Simulation summary

| crystal | symmetry | method | theoretical minimum direct band gap [eV] |
|---|---|---|---|
| C₁₀H₈BrN₃O₂ | P2₁/m | B1WC | 3.449 |